Calculated properties

r2SCAN+rVV10 run on Pd3AuH2 [Cmmm], (110) surface finished: surface energy = 1.22 J/m2
DFT-PBE run on Lu4YON4(130) surface [I4/m] finished: surface energy = 1.13 J/m2
DFT-r2SCAN run on LuNiSi3(001) surface [Cmmm], NSP calculation finished: surface energy = 1.85 J/m2
r2SCAN+rVV10 run on Rh3B2Bi(0001) surface [P-6m2], different surface termination finished: surface energy = 1.19 J/m2
r2SCAN+rVV10 run on TlZrTeSe [P3m1], (0001) surface finished: surface energy = 0.30 J/m2
r2SCAN+rVV10 run on CsIr2B2(001) surface [I4/mmm] finished: surface energy = 0.45 J/m2
r2SCAN+rVV10 run on La2BiO2 [I4/mmm], (105) surface finished: surface energy = 1.05 J/m2
r2SCAN+rVV10 run on Ta3Mo2C4(10-17) surface [R-3m] finished: surface energy = 2.30 J/m2